{"compound": "α-Al2O3", "space_group": "R-3c, No. 167", "system": "Zr-Y pair (Zr(Al)–Y(Al)), charge -1, spin 1, about C1 symmetry, nucleus: Y with 6 O at 2.10 to 2.30 Å, part of the defect, 2.7 Å from the atom with the most spin", "method": "DD-PBE0 on HSE06 geometries", "remark": "hardly checked against measurements for such a metal; the orbital term is left out, and may be large; the isotropic part lacks core polarization", "⁸⁹Y isotropic hyperfine coupling constant [MHz]": -10.9, "A_dip(⁸⁹Y) (A∥ = A_iso + 2A_dip) [MHz]": -2.93}